First-principles data

formula	space group	system	method	remark	net magnetization [μB per atom]
Cu3CrLa2P4	P-4m2	on the lattice of La2CrIr3P4	optB88-vdW	-	0.43
AgCo4Ti5	P4/mmm	-	PBEsol	-	0.28
RuCrP	Pnma	at 7.5 GPa	LMBJ	-	0.00
Co5Al7	Amm2	+3% shear strain between [100] and [010]	GAM	-	0.32
NiCo3Zr2Si4	C222	-	PBEsol	-	0.02
HfZrVS6	P312	-	PBEsol+SOC	-	0.11
MoNaF6	Fm-3m	-	BLYP	-	0.12
CoScC	P42/mmc	spins alternating (001) planes	WC	doubtful	0.00